Calculated properties

W (Pm-3n, #223), Mn diffusing interstitially
functional: PBEsol on r2SCAN geometries
remark: the same calculation in r2SCAN missed its lab check
highest saddle-point energy relative to the substitutional solute: 5.42 eV

Al3O3N glass, one Ne atom, at the bottleneck of one simulation cell, centered 1.84 Å from the nearest atom of the unperturbed glass, shortest guest–host contact Ne···Al 2.04 Å
functional: r2SCAN+rVV10
remark: not checked against measurements; a learned potential made the glass; bonds of the glass change; what the saddle joins is unconfirmed; the barrier is only a lower bound for its path
gas permeation barrier, taken as the maximum insertion energy along the easiest path through the glass with respect to the free gas: 2.94 eV
overall diffusion barrier along the optimal minimum-energy path (MEP) through the glass, referenced to the lowest-energy site: 2.34 eV
change in the permeation barrier due to zero-point motion: 0.05 eV

isolated Sn adatom on Ta(100)
functional: r2SCAN+rVV10
ΔE for adatom–surface atom exchange: 2.046 eV

Ru(C2H8N2)2(OH)(H2O)²⁺ (aq), octahedral, doublet, ligand bound by 4 amine N; ligand, in any protonation state: ethylenediamine
functional: ωB97M-V/SMD//B3LYP-D4 with no outer waters
E(HOMO): -9.170 eV
lowest unoccupied MO energy (orbital may be spatially diffuse): -0.294 eV
implicit solvation energy: -827.4 kJ/mol
electric dipole moment with respect to the center of mass: 8.23 D

TiCl4/SiH3N(CH3)2 thermal ALD of Ti5Si3 (TiCl4 dosed first) on Si/Ti-terminated Ti5Si3(0001), doses: 10 Pa for 2 s then 100 Pa for 10 s, with 5 s purges
functional: a mean-field microkinetic model on optB88-vdW//rev-vdW-DF2 (worse than guessing on published processes)
remark: this model missed its lab check; some by-products' volatility is assumed; no growth of Ti5Si3, with solid SiC favoured; that may be false, as this functional puts deposition too far uphill
net Si growth per cycle at 300 °C: 0.00 atoms/nm²
net Ti growth per cycle at 300 °C: 0.00 atoms/nm²
net Si growth per cycle at 400 °C: 0.00 atoms/nm²
net Ti growth per cycle at 400 °C: 0.00 atoms/nm²

o-HfO2 (Pca21, #29), pair made of Y substituting for Hf and Y substituting for Hf, charge -1, spin 1/2, about C1 symmetry, nucleus: Y with 7 O at 2.19 to 2.33 Å, part of the defect, 3.86 Å from the atom with the most spin
functional: DD-PBE0 on HSE06 geometries
remark: this charge is never the stable one; the electron may be partly the host's own
integrated spin magnetization in the atom's Voronoi volume: -0.001 electrons

Si2N2O (Cmc21), F on O's site next to P on Si's site, charge -1, spin 1/2, about C1 symmetry, nucleus: Si with 1 O at 1.64 Å and 3 N at 1.66 to 1.76 Å, 3.42 Å from the atom with the most spin, mean of 2 alike
functional: DD-PBE0 on HSE06 geometries
remark: this charge is never the stable one; the isotropic part lacks core polarization
²⁹Si a_iso: -29.1 MHz
axial spin-dipolar term b of the ²⁹Si A-tensor (A∥ = a_iso + 2b): -2.82 MHz

N_i below the Mo/Si-terminated tetragonal MoSi2(110) surface (subsurface interstitial), weakest-bound N at 9.3 atoms/nm² (5/cell), most stable site at 2.15–4.3 Å depth, others still adsorbed
functional: r2SCAN+rVV10 on rescaled rev-vdW-DF2 geometries
remark: the same calculation in rev-vdW-DF2 missed its lab check on pure metals; the layer reconstructs the surface, and other reconstructions may be lower; reference state: metastable, as a structure with another adatom moved lies lower
energy with respect to surface-adsorbed N: 2.23 eV

Si(100)-(2×1), with one F on each dimer atom, C atom (in C4F5; bonded to 2 C, and to Si of the surface) of reacted hexafluorobutadiene (split into C4F5 (on Si) and F (on Si)), coverage 0.85 per nm²
functional: HSE06 ΔSCF on r2SCAN+rVV10 geometries
remark: not checked against measurements; other products may be lower
core-level C 1s binding-energy shift relative to C bonded to 2 C and F in gaseous C4F6: -3.42 eV

wurtzite AlN, pair made of Mg substituting for Al and the Al vacancy, charge 0, spin 1, about Cs symmetry, nucleus: Al with 4 N at 1.87 to 1.88 Å, 3.81 Å from the atom with the most spin, mean of 2 alike
functional: DFT-HSE06
remark: the ground state is unsure; may be spin-contaminated; the isotropic part lacks core polarization
aluminum-27 A-tensor principal value closest to zero: -12.8 MHz
intermediate-magnitude principal component of A(²⁷Al): -14.4 MHz
largest-magnitude principal component of A(²⁷Al): -15.2 MHz

ordered Hf0.5Zr0.5O2 (Pc, #7), pair made of La substituting for Zr and the O vacancy, polar o-phase, (001) planes stacked Hf/Zr/Hf/Zr, q = -3, O site with 2 × d(Zr–O) of 2.04–2.16 Å and 1 × d(Hf–O) of 2.13 Å
functional: DFT-r2SCAN
remark: such values missed their lab check, which had only other elements; the frozen core may make Hf's shifts 10 to 20% too large
initial-state Hf 4f core-level binding energy shift relative to the pristine crystal for an atom 2.7 Å from the defect center: -0.84 eV
initial-state Hf 4f core-level binding energy shift relative to the pristine crystal for an atom 3.3 Å from the defect center: -0.54 eV
initial-state Hf 4f core-level binding energy shift relative to the pristine crystal for an atom 3.4 Å from the defect center: -0.69 eV

wurtzite GaN, pair made of Mg substituting for Ga and Mg substituting for Ga, charge -1, spin 1/2, about Cs symmetry, nucleus: Ga with 4 N at 1.91 to 1.96 Å, 3.7 Å from the atom with the most spin, mean of 2 alike
functional: DD-PBE0 on HSE06 geometries
⁶⁹Ga nuclear quadrupole coupling eQV_zz/h: -11.5 MHz
integrated spin magnetization in the atom's Voronoi volume: -0.001 electrons

In2O3 (Ia-3) doped with rhenium to 9.5×10²⁰ cm⁻³ (3.12% of the indium sites), periodic supercell, dopant charge state q = 0, site next to 6 O, undoped r2SCAN cell parameters, site point group -3, SOC not included
functional: LAK on r2SCAN geometries
remark: not checked against measurements
theoretical mean energy of the majority-spin Re d level in the gap relative to the VBM: 1.28 eV
theoretical majority-spin in-gap Re d level, bottom relative to E_VBM: 1.13 eV
theoretical E_top of the majority-spin Re d gap level − E_VBM: 1.35 eV
majority-spin in-gap Re d level occupation: 100 %
rhenium share of the majority-spin Re d band in the band gap: 64 %

the product complex of the gas-phase ligand exchange MoH(O)2Br + SiH4 → MoH2(O)2 + SiH3Br, singlet
functional: ωB97X-D3(BJ)
entropy relative to the separated reactants at 298 K and 1 bar: -135.4 J/(mol K)
Hirshfeld fragment charge (first reactant): -0.08 e

α-cristobalite SiO2(101) surface with 4.9 single silanol groups per nm², band of the Si-O stretch of O bonded to Hf and Si (mixed with the Hf-O stretch of O bonded to Hf and Si; one mode per cell) at the reacting site after the step O-H* + HfCp2Cl2 → O-Hf(C5H5)2Cl* + HCl, slab model with a cell area of 1.6 nm²
functional: DFT-PBEsol
remark: not checked against measurements; the product may have lower forms; rough, from few k-points
IR intensity per cell summed over both in-plane directions: 5.4 km/mol

amorphous Al2O3 with 7.2 OH per nm², surface O atom (bonded to 3 Al; accepting an H bond from O; 2.9 Å below the adsorbate-free surface's top heavy atom) beside intact adsorbed W(CO)6, coverage 0.90 per nm²
functional: r2SCAN on r2SCAN+rVV10 geometries
remark: one small patch, and a learned potential made the glass; the surface is metastable, as it has a lower form; a bond of the surface opens
ground-state QTAIM charge of O: -1.62 e
q_Bader(O) with the core hole (hole charge included): -0.93 e

a 3-atom Sn cluster on bare wurtzite ZnO(10-10), lowest flat-lying form
functional: r2SCAN+rVV10
shortest intracluster Sn–Sn distance: 2.85 Å
nearest-neighbour distance to surface O: 2.21 Å
overall charge state of the cluster from Bader charge analysis: 1.32 e
net Hirshfeld spin moment of the cluster: 0.0 μB
cluster–support adhesion energy, E_adh (gas-phase cluster fixed in the adsorbed geometry as reference, positive for binding): 4.92 eV

a-In-La-O (In:La = 5:1) containing an H_i defect, 5-site average, 2 In nearest neighbours, Fermi level at the conduction band minimum, against ½H2
functional: DFT-HSE06
remark: a learned potential made the glass; not checked against measurements
defect formation energy ΔE_f(q = -1) with q = -1 limited to hydride geometries: 1.22 eV

the gas-phase abstraction Ru(cymene)(chd) + CH3 → Ru(cyclo[C(CH(CH3)2)CHCHC(CH2)CHCH])(chd) + CH4, chd: 1,3-cyclohexadiene, cymene: p-cymene
functional: PBE0-D3(BJ)//ωB97X-D3(BJ)
remark: the same calculation in ωB97M-V missed its lab check on transition metals' reaction enthalpies
ΔH_rxn at 298 K: -59.2 kJ/mol

Ge(111):H with one H on every top-layer Ge atom, after uptake of 0.8 HCl per nm², in-plane supercell area: 1.25 nm2
functional: r2SCAN+rVV10
remark: a rebuilt layer, which a real surface needn't reach
mean Bader charge before modification of surface Ge bonded to 1 Cl of the added atoms: 0.00 e
final-state mean Bader charge of surface germanium bonded to 1 added Cl: 0.47 e
average backbond length to Ge before the modification for surface Ge bound to 1 of the added Cl (intact backbonds only): 2.438 Å
mean bond distance from surface Ge carrying 1 added Cl to its back-bonded Ge neighbours, intact bonds, after modification: 2.477 Å

*Rh(CH2CHCHCH2) → *Rh(CH2CHCHCH) + *H over Rh(100)
functional: harmonic transition-state theory on RPBE//rev-vdW-DF2
log10 of the forward rate coefficient in s⁻¹ at 200 °C: 8.0
log10 of the forward rate coefficient in s⁻¹ at 300 °C: 8.8
log10 of the forward rate coefficient in s⁻¹ at 400 °C: 9.5
base-10 logarithm of the per-site reverse rate constant in s⁻¹ at 300 °C and unit coverages: 8.4

β-Ga2O3, pair made of F substituting for O and Fe substituting for Ga, minimum-energy configuration at every charge state
functional: DFT-HSE06
remark: not checked against measurements
relaxation volume ΔV_rel of the +1 charge state, Fermi energy at the valence band edge: 3.2 Å^3
relaxation volume at charge +1, Fermi level at the bottom of the conduction band: 10.6 Å^3

cubic zinc-blende AlN with 12.5% of the cations substituted by Mg and 12.5% by Hf, σ = 0, single SQS configuration, Al36Mg6Hf6N48
functional: HSE06 on r2SCAN+rVV10 geometries
remark: not checked against measurements
valence-band-edge shift from the wurtzite phase, referenced to the anions: 0.37 eV
E_CBM − E_CBM(wurtzite), aligned at the anions: -1.08 eV

Nb(110) with 0.8×10¹⁴ Br/cm² on its terrace, etch step *NbBr2 + *Br → NbBr3(g) (the Nb is an adatom, and takes Br from the terrace), in-plane supercell area: 1.23 nm2
functional: r2SCAN+rVV10
zero-point energy correction to the barrier height: -0.01 eV